When W5Si3 (I4/mcm) (W5Si3-type structure, in shear on (110) along [001], other stresses relaxed) is calculated with r2SCAN, the shear force per unit deformed area at 1.4% shear strain is 1.60 GPa, the shear force per unit deformed area at 3.5% shear strain is 3.99 GPa, the shear force per unit deformed area at 7% shear strain is 7.77 GPa, the shear force per unit deformed area at 10.5% shear strain is 11.1 GPa, the shear force per unit deformed area at 14% shear strain is 13.7 GPa and the shear force per unit deformed area at 17.5% shear strain is 14.6 GPa.

When Mg on C's site in C (Fd-3m) (net spin 3 μB at charge +1 and 2 μB at charge 0) is calculated with HISS (remark: such values missed their lab check), the 0 K emission peak width (FWHM) for capture of a CBM electron by the +1 charge state is 0.31 eV and the emission bandwidth at 0 K for hole capture by a center of charge 0 is 0.28 eV.

When a Ti atom (in C4H13N2OTi; bonded to O and 2 N, and to 2 O of the surface) of the adsorbed product of the step O-Ti(NMe2)3* + H2O → O-Ti(NMe2)2(OH)* + HNMe2 (earlier: Ti(NMe2)4 binds at O-H and loses NMe2 as HNMe2) on amorphous InGaZnO4 surface with OH at an areal density of 6.9 nm⁻² (coverage 0.86 per nm²) is calculated with r²SCAN on r²SCAN+rVV10 geometries (remark: one small patch, and a learned potential made the glass; the surface is metastable, as it has a lower form; the product may have lower forms), the Ti Bader charge (ground state) is 2.18 e, the Bader charge of Ti with the core hole (hole charge included) is 1.95 e and the Bader electron gain ΔN of the adsorbate in response to core ionization (overestimates the transferred charge) is 0.50.

When an O atom (neighbours Ga at 1.90 Å (which has 4 O), Zn at 2.02 Å (4 O), In at 2.13 Å (5 O), In at 2.32 Å (5 O); 1.67 Å from the defect) at an O vacancy (charge +2; the missing O was bonded to 2 In, 1 Ga and 1 Zn; nearest metals Ga at 1.6 Å, Zn at 2.1 Å, In at 2.6 Å, In at 2.8 Å and Zn at 3.4 Å) in non-crystalline In–Ga–Zn oxide with [In]:[Ga]:[Zn] = 2:1:2 is calculated with LAK on r²SCAN geometries (remark: such values missed their lab check; a learned potential made the glass), the oxygen-17 quadrupolar coupling C_Q is -2.52 MHz and the EFG asymmetry parameter η is 0.74.

We ran r²SCAN+rVV10//rev-vdW-DF2 on the reaction Rh(hfac)(CO)2* → Rh(CF3C(O)CC(CF3)O)(CO)2* + H* on Rh(111) precovered with 5.7 NH per nm² (1.57 nm² cell, hfac: hexafluoroacetylacetonate) (remark: the same calculation in rev-vdW-DF2 missed its lab check on clean surfaces' barriers; the barrier may be too high, as the path starts above the reactants' lowest state; the slab's lower magnetic state isn't used) and found that its ETS − EIS, with the adsorbed reactant as initial state is 1.86 eV, its transition-state energy referenced to the vapor-phase reactant is -1.49 eV and its change in transition-state energy from the clean surface, with both energies relative to the gas is 1.28 eV.

When the transition state for diffusion of O into the Si-terminated C49-TiSi2(021) surface (axes a < c < b, 1.2 O atoms/nm², between its most stable site on the surface and that up to 2.37 Å deep) is calculated with rev-vdW-DF2 (remark: the real surface would probably be partly covered by its own adatoms; the saddle leads to a state with a displaced host atom), the largest host-lattice atomic displacement u_max is 1.52 Å and the host strain energy E_strain is 1.18 eV.

We ran HISS on interstitial B near the interface of amorphous Al2O3 on amorphous InGa3Zn2O8 (1.4 Å into the amorphous InGa3Zn2O8 from interface 2, bonded to 4 O at charge +3, bonded to 1 Ga + 2 O at charge +1, Fermi level at the VBM of amorphous InGa3Zn2O8, against α-rhombohedral B) (remark: one site in one model; includes a wider rearrangement of the stack; not checked against measurements) and found that its formation energy, charge state +2 is -6.37 eV.

When a shorted parallel-plate capacitor made of (0001)-oriented WZ Al0.67Sc0.33N and (111)-oriented, titanium-terminated TiN electrodes (8 cation planes thick, ordered alloy with zigzag chains of the rarer cation, rock-salt TiN strained to fit the film, abrupt single-domain model, with 1/3 H added for each outermost cation at its top interface, polarized toward the top interface, at the interface that the polarization points away from) is calculated with r²SCAN+rVV10 (remark: not checked against measurements; the electrode is strained by up to 5.6%), the surface density of contacts between the film's N and the electrode's Ti is 25.3 per nm², the minimum N(film)–Ti(electrode) interatomic distance d_min is 2.22 Å, the average N(film)–Ti(electrode) contact distance is 2.31 Å, the surface density of contacts between the film's Al and the electrode's Ti is 14.5 per nm², the minimum Al(film)–Ti(electrode) interatomic distance d_min is 2.63 Å and the average Al(film)–Ti(electrode) contact distance is 2.87 Å.